Calculated properties

HSE06 run on monoclinic HfO2 (P21/c), In on Hf's site next to Ta on Hf's site, charge -1, spin 1/2, about C1 symmetry, nucleus: O with 1 Ta at 2.02 Å and 2 Hf at 2.07 to 2.12 Å, 2.02 Å from the atom with the most spin finished: isotropic ¹⁷O hyperfine coupling a = 4.21 MHz, axial ¹⁷O hyperfine coupling b (A∥ = a + 2b) = -2.97 MHz, quadrupole coupling eQVzz/h of ¹⁷O = -1.59 MHz, field-gradient asymmetry η = 0.69, net spin on the atom (in its Voronoi cell) = 0.029 electrons, net s spin on the atom (in its PAW sphere) = -0.001 electrons
PBEsol on HSE06 geometries run on m-zirconium oxide, Pd dopant on a Zr site (Pd_{Zr}), charge -3, spin 1/2, about C1 symmetry, nucleus: O with 2 Zr at 1.96 to 2.05 Å and 1 Pd at 2.16 Å, 2.16 Å from the atom with the most spin finished: isotropic ¹⁷O hyperfine coupling a = -49.8 MHz, axial ¹⁷O hyperfine coupling b (A∥ = a + 2b) = -8.68 MHz, quadrupole coupling eQVzz/h of ¹⁷O = -1.63 MHz, net spin on the atom (in its Voronoi cell) = 0.062 electrons
DD-PBE0 on HSE06 geometries run on alpha-aluminium oxide, vacancy-C pair (V_{Al}–C_{Al}), charge +2, spin 2, about C1 symmetry, nucleus: O with 3 Al at 1.87 to 1.94 Å, 9.35 Å from the atom with the most spin, mean of 2 alike (remark: the ground state is unsure) finished: isotropic ¹⁷O hyperfine coupling a = -13.6 MHz, axial ¹⁷O hyperfine coupling b (A∥ = a + 2b) = -31.5 MHz, quadrupole coupling eQVzz/h of ¹⁷O = -13.9 MHz, net spin on the atom (in its Voronoi cell) = 0.814 electrons
DD-PBE0 on HSE06 geometries run on ordered Hf0.5Zr0.5O2 (Pc), Ta-Al pair (Ta_{Hf}–Al_{Zr}), polar orthorhombic phase, Hf and Zr in alternate (001) planes, charge -1, spin 1/2, about C1 symmetry, nucleus: O with 2 Zr at 2.03 to 2.17 Å and 1 Hf at 2.11 Å, 3.58 Å from the atom with the most spin finished: isotropic ¹⁷O hyperfine coupling a = -6.02 MHz, axial ¹⁷O hyperfine coupling b (A∥ = a + 2b) = -0.99 MHz, quadrupole coupling eQVzz/h of ¹⁷O = 1.47 MHz, net spin on the atom (in its Voronoi cell) = 0.011 electrons
DD-PBE0 on HSE06 geometries run on cubic yttrium(III) oxide (Ia-3), Zr-Ca pair (Zr_{Y}–Ca_{Y}), charge -1, spin 1/2, on the Y site with 6 O at a mean 2.28 Å and the Y site with 6 O at a mean 2.28 Å, about C1 symmetry, nucleus: O with 1 Zr at 2.15 Å and 3 Y at 2.25 to 2.32 Å, 2.15 Å from the atom with the most spin finished: isotropic ¹⁷O hyperfine coupling a = -11.2 MHz, axial ¹⁷O hyperfine coupling b (A∥ = a + 2b) = -4.64 MHz, quadrupole coupling eQVzz/h of ¹⁷O = -1.37 MHz, net spin on the atom (in its Voronoi cell) = 0.079 electrons
HSE06 run on β-Ga2O3 (C2/m), Ca on Ga's site next to a vacancy of O, charge 0, spin 1/2, on the O site with 3 Ga at a mean 1.91 Å and the Ga site with 6 O at a mean 2.00 Å, about C1 symmetry, nucleus: O with 3 Ga at 1.86 to 1.92 Å, 3.5 Å from the atom with the most spin (remark: this charge is never the stable one) finished: isotropic ¹⁷O hyperfine coupling a = -17.2 MHz, axial ¹⁷O hyperfine coupling b (A∥ = a + 2b) = -2.05 MHz, quadrupole coupling eQVzz/h of ¹⁷O = 7.05 MHz, field-gradient asymmetry η = 0.22, net spin on the atom (in its Voronoi cell) = 0.020 electrons, net s spin on the atom (in its PAW sphere) = 0.002 electrons
HSE06 run on quartz (silicon dioxide) (P3221), Tc dopant on a Si site (Tc_{Si}), charge +1, spin 1, about C2 symmetry, nucleus: O with 2 Si at 1.60 to 1.62 Å, 3.98 Å from the atom with the most spin, mean of 2 alike finished: isotropic ¹⁷O hyperfine coupling a = -0.39 MHz, axial ¹⁷O hyperfine coupling b (A∥ = a + 2b) = -0.42 MHz, quadrupole coupling eQVzz/h of ¹⁷O = -5.41 MHz, field-gradient asymmetry η = 0.25, net spin on the atom (in its Voronoi cell) = 0.003 electrons, net p spin on the atom (in its PAW sphere) = 0.003 electrons
PBEsol on HSE06 geometries run on antiferrodistortive strontium titanium oxide, Os dopant on a Ti site (Os_{Ti}), charge +1, spin 3/2, about C1 symmetry, nucleus: O with 1 Os at 1.95 Å, 1 Ti at 2.00 Å and 2 Sr at 2.69 to 2.78 Å, 1.95 Å from the atom with the most spin (remark: some of the distortion may be the host's own) finished: isotropic ¹⁷O hyperfine coupling a = -0.08 MHz, axial ¹⁷O hyperfine coupling b (A∥ = a + 2b) = 3.27 MHz, quadrupole coupling eQVzz/h of ¹⁷O = -3.34 MHz, net spin on the atom (in its Voronoi cell) = 0.143 electrons